Simulation summary

According to GGA-PBEsol, the band of the bend of OH bonded to Si (mixed with the Si-O stretch of O bonded to B and Si; Si-O stretch of OH bonded to Si; 2 modes per cell) at the reacting site after the step O-H* + BCl3 → O-BCl2* + HCl on α-cristobalite SiO2(101) with 4.9 single silanols per nm² (1.6 nm² cell) (remark: not checked against measurements; the product may have lower forms) has a per-cell infrared absorption intensity for light polarized normal to the surface of 6.1 km/mol.